Calculated properties

Q: What does G0W0 with the Bethe-Salpeter equation (from r²SCAN) give for monazite-type SrSeO₄?
A: The theoretical optical gap E_opt from G_0W_0 plus the Bethe-Salpeter equation is 5.96 eV, the lowest direct exciton energy (G0W0+BSE) is 5.98 eV and the theoretical exciton binding energy Eb accounted for in the optical band gap is 1.42 eV.

Q: What does G0W0 with the Bethe-Salpeter equation (from r²SCAN) give for KAuF4 (I4/mcm)?
A: The theoretical optical gap E_opt from G_0W_0 plus the Bethe-Salpeter equation is 2.60 eV, the lowest direct exciton energy (G0W0+BSE) is 2.62 eV and the theoretical exciton binding energy Eb accounted for in the optical band gap is 4.26 eV.

Q: What does G0W0 with the Bethe-Salpeter equation (from r²SCAN) give for monoclinic Sr₂PO₃F₃ (Cc) (remark: estimated for the indirect exciton, with the direct one at 7.87 eV)?
A: The theoretical optical gap E_opt from G_0W_0 plus the Bethe-Salpeter equation is 7.60 eV.

Q: What does G0W0 with the Wannier-Mott model (from r²SCAN) give for orthorhombic MgBaAsH (Pmn2₁) (remark: with the Wannier-Mott model standing in for that equation, estimated for the indirect exciton, with the direct one at 2.95 eV)?
A: The theoretical optical gap E_opt from G_0W_0 plus the Bethe-Salpeter equation is 2.64 eV.

Q: What does G0W0 with the Bethe-Salpeter equation (from r²SCAN) give for K4BeAs2 (R-3m)?
A: The theoretical optical gap E_opt from G_0W_0 plus the Bethe-Salpeter equation is 1.93 eV, the lowest direct exciton energy (G0W0+BSE) is 1.96 eV and the theoretical exciton binding energy Eb accounted for in the optical band gap is 0.28 eV.

Task: estimate the G0W0 with the Bethe-Salpeter equation (from r²SCAN) result for FeOCl-type ZrNBr.
Answer: theoretical optical gap E_opt from G_0W_0 plus the Bethe-Salpeter equation 2.82 eV, lowest direct exciton energy (G0W0+BSE) 2.82 eV and theoretical exciton binding energy Eb accounted for in the optical band gap 0.32 eV

Task: estimate the G0W0 with the Bethe-Salpeter equation (from r²SCAN) result for Rb2SnO3 (Cmcm).
Answer: theoretical optical gap E_opt from G_0W_0 plus the Bethe-Salpeter equation 4.19 eV, lowest direct exciton energy (G0W0+BSE) 4.19 eV and theoretical exciton binding energy Eb accounted for in the optical band gap 0.70 eV

Task: estimate the G0W0 with the Bethe-Salpeter equation (from r²SCAN) result for triclinic ScGa₅B₆O₁₈ (P-1).
Answer: theoretical optical gap E_opt from G_0W_0 plus the Bethe-Salpeter equation 6.69 eV and theoretical exciton binding energy Eb accounted for in the optical band gap 0.63 eV

Task: estimate the G0W0 with the Bethe-Salpeter equation (from r²SCAN) result for triclinic AlBaSi₅O₂N₇ (P1) (remark: estimated for the indirect exciton, with the direct one at 6.00 eV).
Answer: theoretical optical gap E_opt from G_0W_0 plus the Bethe-Salpeter equation 5.38 eV

Q: What does G0W0 with the Bethe-Salpeter equation (from r²SCAN) give for monoclinic Al₉KO₁₄ (P2₁/c)?
A: The theoretical optical gap E_opt from G_0W_0 plus the Bethe-Salpeter equation is 6.81 eV, the lowest direct exciton energy (G0W0+BSE) is 6.83 eV and the theoretical exciton binding energy Eb accounted for in the optical band gap is 0.72 eV.

Q: What does G0W0 with the Bethe-Salpeter equation (from r²SCAN) give for cubic ZrSr₂GeO₆ (Fm-3m)?
A: The theoretical optical gap E_opt from G_0W_0 plus the Bethe-Salpeter equation is 5.89 eV, the lowest direct exciton energy (G0W0+BSE) is 5.89 eV and the theoretical exciton binding energy Eb accounted for in the optical band gap is 0.72 eV.

Q: What does G0W0 with the Bethe-Salpeter equation (from r²SCAN) give for tetragonal MgCs₂H₄ (I4/mmm) (remark: estimated for the indirect exciton, with the direct one at 4.86 eV)?
A: The theoretical optical gap E_opt from G_0W_0 plus the Bethe-Salpeter equation is 4.61 eV.

Task: estimate the G0W0 with the Bethe-Salpeter equation (from r²SCAN) result for simmonsite AlLiNa₂F₆.
Answer: theoretical optical gap E_opt from G_0W_0 plus the Bethe-Salpeter equation 11.53 eV, lowest direct exciton energy (G0W0+BSE) 11.53 eV and theoretical exciton binding energy Eb accounted for in the optical band gap 1.80 eV

Task: estimate the G0W0 with the Bethe-Salpeter equation (from r²SCAN) result for rhombohedral Ac₂Rb₂SeS₃ (R3m) (remark: estimated for the indirect exciton, with the direct one at 3.97 eV).
Answer: theoretical optical gap E_opt from G_0W_0 plus the Bethe-Salpeter equation 3.75 eV

Q: What does G0W0 with the Bethe-Salpeter equation (from r²SCAN) give for orthorhombic Cs₂S₂ (Immm) (remark: estimated for the indirect exciton, with the direct one at 2.93 eV)?
A: The theoretical optical gap E_opt from G_0W_0 plus the Bethe-Salpeter equation is 2.72 eV.

Q: What does G0W0 with the Bethe-Salpeter equation (from r²SCAN) give for rock salt SrO (remark: estimated for the indirect exciton, with the direct one at 5.24 eV)?
A: The theoretical optical gap E_opt from G_0W_0 plus the Bethe-Salpeter equation is 5.11 eV.
When it is measured, the band gap is 5.9 eV (rock-salt).

Task: estimate the G0W0 with the Bethe-Salpeter equation (from r²SCAN) result for orthorhombic Cs₂O₂ (Immm).
Answer: theoretical optical gap E_opt from G_0W_0 plus the Bethe-Salpeter equation 3.11 eV, lowest direct exciton energy (G0W0+BSE) 3.16 eV and theoretical exciton binding energy Eb accounted for in the optical band gap 0.82 eV

Q: What does G0W0 with the Bethe-Salpeter equation (from r²SCAN) give for monoclinic Ca₂SiB₂O₇ (C2/c) (remark: estimated for the indirect exciton, with the direct one at 7.40 eV)?
A: The theoretical optical gap E_opt from G_0W_0 plus the Bethe-Salpeter equation is 7.27 eV.

Q: What does G0W0 with the Bethe-Salpeter equation (from r²SCAN) give for orthorhombic AlGe₂O₆H (Pnma)?
A: The theoretical optical gap E_opt from G_0W_0 plus the Bethe-Salpeter equation is 5.02 eV, the lowest direct exciton energy (G0W0+BSE) is 5.02 eV and the theoretical exciton binding energy Eb accounted for in the optical band gap is 0.40 eV.

Q: What does G0W0 with the Bethe-Salpeter equation (from r²SCAN) give for monoclinic KSiBO₄ (Cm)?
A: The theoretical optical gap E_opt from G_0W_0 plus the Bethe-Salpeter equation is 7.56 eV, the lowest direct exciton energy (G0W0+BSE) is 7.63 eV and the theoretical exciton binding energy Eb accounted for in the optical band gap is 0.94 eV.

Q: What does G0W0 with the Bethe-Salpeter equation (from r²SCAN) give for K2MgSiSe4 (I-42m)?
A: The theoretical optical gap E_opt from G_0W_0 plus the Bethe-Salpeter equation is 4.09 eV, the lowest direct exciton energy (G0W0+BSE) is 4.09 eV and the theoretical exciton binding energy Eb accounted for in the optical band gap is 0.43 eV.

Q: What does G0W0 with the Wannier-Mott model (from r²SCAN) give for Li4SrP2 (R-3m) (remark: with the Wannier-Mott model standing in for that equation, estimated for the indirect exciton, with the direct one at 2.86 eV)?
A: The theoretical optical gap E_opt from G_0W_0 plus the Bethe-Salpeter equation is 2.05 eV.

Task: estimate the G0W0 with the Bethe-Salpeter equation (from r²SCAN) result for vacancy-ordered double perovskite ZrRb₂Cl₆.
Answer: theoretical optical gap E_opt from G_0W_0 plus the Bethe-Salpeter equation 4.62 eV, lowest direct exciton energy (G0W0+BSE) 4.62 eV and theoretical exciton binding energy Eb accounted for in the optical band gap 1.92 eV

Q: What does G0W0 with the Bethe-Salpeter equation (from r²SCAN) give for orthorhombic TiRb₂O₃ (Cmcm)?
A: The theoretical optical gap E_opt from G_0W_0 plus the Bethe-Salpeter equation is 4.50 eV, the lowest direct exciton energy (G0W0+BSE) is 4.50 eV and the theoretical exciton binding energy Eb accounted for in the optical band gap is 1.54 eV.

Task: estimate the G0W0 with the Bethe-Salpeter equation (from r²SCAN) result for rhombohedral MgSiF₆ (R-3).
Answer: theoretical optical gap E_opt from G_0W_0 plus the Bethe-Salpeter equation 11.86 eV, lowest direct exciton energy (G0W0+BSE) 11.86 eV and theoretical exciton binding energy Eb accounted for in the optical band gap 1.84 eV

Task: estimate the G0W0 with the Bethe-Salpeter equation (from r²SCAN) result for orthorhombic NbLi₃O₄ (Pmn2₁) (remark: estimated for the indirect exciton, with the direct one at 5.95 eV).
Answer: theoretical optical gap E_opt from G_0W_0 plus the Bethe-Salpeter equation 5.73 eV

Task: estimate the G0W0 with the Wannier-Mott model (from r²SCAN) result for rhombohedral Sn₂Rb₂O₃ (R-3m) (remark: with the Wannier-Mott model standing in for that equation).
Answer: theoretical optical gap E_opt from G_0W_0 plus the Bethe-Salpeter equation 2.44 eV

Q: What does G0W0 with the Wannier-Mott model (from r²SCAN) give for orthorhombic In₄NaBr₅ (Immm) (remark: estimated for the indirect exciton, with the direct one at 2.29 eV, and with the binding by the Wannier-Mott model)?
A: The theoretical optical gap E_opt from G_0W_0 plus the Bethe-Salpeter equation is 1.68 eV.